Simulation summary

- ordered GaP$_{0.875}$As$_{0.125}$ [Cm]: MACE-MPA-0+D3(BJ) (machine-learned potential) formation energy per atom -0.40 eV/atom
- CeTi2Ge2Sb [P4mm]: PBE formation energy per atom -0.43 eV/atom
- MnCoPt3Ni3 [Pmm2]: PET-OMat-S (machine-learned potential) formation energy per atom -0.16 eV/atom
- GaBSb$_2$ [P3m1]: PET-OMAD-S (machine-learned potential) formation energy per atom 0.28 eV/atom
- TaHfN [P4/nmm]: PBE formation energy per atom -0.73 eV/atom
- sodium sulfhydrate [P2$_1$/m]: PET-OMAD-S+D3(BJ) (machine-learned potential) formation energy per atom -0.80 eV/atom; vs experimental value: NaSH (R-3m): formation enthalpy -237.23 kJ/mol, or -0.81957 eV/atom (298 K)
- RuTiCN [P63mc]: PBEsol formation energy per atom -0.33 eV/atom
- In$_5$AlSb$_6$ [Immm]: PET-OMat-S (machine-learned potential) formation energy per atom 0.09 eV/atom
- TiSi$_2$C$_3$ [I$\bar{4}$m2]: PBE formation energy per atom -0.13 eV/atom
- AlB$_7$P$_8$ [Imm2]: LDA formation energy per atom 0.21 eV/atom
- γ-MoNi$_3$: LDA (remark: doubtful: it includes the strain energy of another functional's geometry) formation energy per atom -0.14 eV/atom
- Zr$_3$AlC$_2$ MAX phase: LDA (remark: doubtful: it includes the strain energy of another functional's geometry) formation energy per atom -0.84 eV/atom
- CdZnSnO4 [Pmma]: PBE formation energy per atom -1.41 eV/atom
- BaAl2HfO6 [R32]: MACE-MPA-0 (machine-learned potential) formation energy per atom -3.00 eV/atom
- InVO2S2 [Cmmm]: PBE formation energy per atom -1.12 eV/atom
- CaCdS$_2$O$_8$ [Amm2]: SevenNet-l3i5 (machine-learned potential) formation energy per atom -1.78 eV/atom